compound & symmetry & case & theory & remark & result \\
\hline
CsYRuH6 & F-43m & - & DFT (r2SCAN) & without LO-TO splitting & highest optical phonon frequency at Γ 1747 cm-1 \\
Rh₂CaMgGe₂ & P4mm & - & vdW-DF2 & - & DOS near E_F (about ±0.2 eV) 0.496 states/eV per atom \\
Ag₂AsS₃ & Imm2 & under biaxial strain of -4.5% in the (100) plane & DFT-PBEsol & - & unit-cell parameter a 4.540 angstrom; length of lattice vector b 10.92 angstrom; length of lattice vector c 4.902 angstrom; density 5.286 g cm⁻³; ⟨d_NN⟩ 2.327 angstrom; shortest As–neighbor distance in the first coordination shell 2.216 angstrom \\
In2HfBr2I4 & C2/m & - & TM & - & ΔE_f -1.02 eV per atom \\
BaCaBeSb2 & Cmc21 & +1.6% biaxial strain in the (100) plane, other dimensions held & DFT-PBEsol & - & ΔE vs. the undeformed cell 4.055 meV atom⁻¹; average in-plane normal stress (+ tensile, − compressive) 1.358 GPa \\
YLaSe₃ & Pnma & - & DD-RSH-CAM & - & calculated minimum direct energy gap 3.227 eV \\
ordered Sn₀.₅Ge₀.₅ & P3̄m1 & under biaxial strain of +0.8% in the (0001) plane & BEEF-vdW & - & DOS near E_F (about ±0.2 eV) 0.234 states/eV per atom; Fermi velocity averaged over the Fermi surface 3.701 10⁵ m/s; ΔE vs. the undeformed cell 0.891 meV atom⁻¹; average in-plane normal stress (+ tensile, − compressive) 0.639 GPa \\
Ga₃Pd₂Sr & P6/mmm & - & DFT (LDA) & - & ΔE_f -0.66 eV per atom \\